[r²SCAN+rVV10] Ge1 La1 Pd2(101) surface in Pnma: γ_surf = 1.29 J m⁻²
[r²SCAN+rVV10] As2 Sn2 Tl1(01-15) surface in R-3m: γ_surf = 0.53 J m⁻²
[r²SCAN+rVV10] B1 Pt2(10-13) surface in P6_3/mmc: γ_surf = 1.72 J m⁻²
[r²SCAN+rVV10] Ba3 O1 Pt1(121) surface in Pnma: γ_surf = 0.60 J m⁻²
[PBE] BaRh2 in Fd-3m, (211) surface: γ_surf = 0.86 J m⁻²
[r²SCAN+D4] I2 Mo3 S6(0001) surface in P-62m: γ_surf = 0.10 J m⁻²
[r²SCAN+rVV10] YReB2 in Pnma, (011) surface: γ_surf = 2.61 J m⁻²
[PBE] N4 Th1 Y3(01-18) surface in R-3m: γ_surf = 0.93 J m⁻²
[r²SCAN+rVV10] Mg1 P1 Rb1(001) surface in P4/nmm: γ_surf = 0.21 J m⁻²
[r2SCAN] IrGa in P213, (110) surface: γ_surf = 1.86 J m⁻²
[r2SCAN] Ca2 Li2 O10 Ta3(001) surface in I4/mmm: γ_surf = 0.90 J m⁻²
[PBE] Ca1 Ga5 Sc4(010) surface in Cmcm: γ_surf = 0.43 J m⁻²
[r2SCAN] P2 Pd2 Ra1(111) surface in P4/nmm: γ_surf = 0.56 J m⁻²
[r2SCAN] AgMo6S8 Chevrel phase(11-20) surface: γ_surf = 0.57 J m⁻²
[PBE] zeta′-Au5Sn(0001) surface: γ_surf = 0.62 J m⁻²
[PBE] Ba2 Mo3 Nb1 P4(001) surface in P4_2/mcm: γ_surf = 0.59 J m⁻²